Simulation summary

Formula & Method & Remark & Result \\
\hline
substitutional chlorine impurity (Cl_O) in amorphous In$_2$O$_3$ & DD-PBE0 & a learned potential made the glass; not checked against measurements; a lower hop is often missed; one hop doesn't show how mobile it is & σ(E$_m$,min) over sites, Cl single hop, q = +1 0.34 eV \\
substitutional Cl at the O site in a-InGaZnO with In:Ga:Zn = 1:3:6 & r²SCAN & a learned potential made the glass; not checked against measurements; a lower hop is often missed; one hop doesn't show how mobile it is; the sites that gave a value needn't be typical & σ(E$_m$,min) over sites, Cl single hop, q = +1 0.87 eV \\
hydrogen interstitial defect in amorphous In-Mg-Zn oxide of metal composition In:Mg:Zn = 3:1:2 & HSE06 (relaxed in HSE06) & a learned potential made the glass; not checked against measurements & site-to-site standard deviation of the minimum single-hop proton migration barrier to another O, q = +1 0.23 eV \\
hydrogen interstitial (H_i) in amorphous In-Si oxide with In:Si = 14:1 & HISS & a learned potential made the glass; not checked against measurements; in r2SCAN it would probably ionise first at some sites & standard deviation over sites of the lowest single-hop migration barrier for H moving between metal atoms, charge state -1 0.34 eV \\
Cl on O's site in amorphous InGaZnO4 of low density (5.53 g/cm³) & r²SCAN & a learned potential made the glass; not checked against measurements; a lower hop is often missed; one hop doesn't show how mobile it is; the sites that gave a value needn't be typical & σ(E$_m$,min) over sites, Cl single hop, q = +1 0.40 eV \\
hydrogen interstitial defect in amorphous Ga-Sn-Zn oxide of metal composition Ga:Sn:Zn = 1:2:4 & HISS & a learned potential made the glass; not checked against measurements & site-to-site standard deviation of the minimum single-hop proton migration barrier to another O, q = +1 0.28 eV; standard deviation over sites of the lowest single-hop migration barrier for H moving between metal atoms, charge state -1 0.48 eV \\
hydrogen interstitial (H_i) in amorphous Sn-Zn oxide with Sn:Zn = 1:1 & r²SCAN & a learned potential made the glass; not checked against measurements & site-to-site standard deviation of the minimum single-hop proton migration barrier to another O, q = +1 0.22 eV \\
V_O in amorphous In-Ga-Zn-O (In:Ga:Zn = 2:1:3 at. ratio) & DD-PBE0 & a learned potential made the glass; not checked against measurements; in r2SCAN it would probably ionise first at most sites; a larger cell would probably lower r2SCAN's barrier at most sites & σ over sites of the lowest single-hop barrier for vacancy migration, charge 0 0.59 eV \\
O-site F in amorphous Ga-Zn mixed oxide ([Ga]:[Zn] = 5:1) & HISS & a learned potential made the glass; not checked against measurements; a lower hop is often missed; one hop doesn't show how mobile it is & σ(E$_m$,min) over sites, F single hop, q = +1 0.65 eV \\
hydrogen interstitial (H_i) in amorphous Ga-Sn oxide with Ga:Sn = 1:1 & DD-PBE0 & a learned potential made the glass; not checked against measurements & site-to-site standard deviation of the minimum single-hop proton migration barrier to another O, q = +1 0.27 eV \\